DFT (PBEsol) run on Ge1 Mg2 N4 Si1 (space group Pc) finished: atomic volume = 11.2 Å³ per atom
MACE-MPA-0 (machine-learned potential) run on Cu1 Mg3 O4 (space group Pm-3m) finished: atomic volume = 9.6 Å³ per atom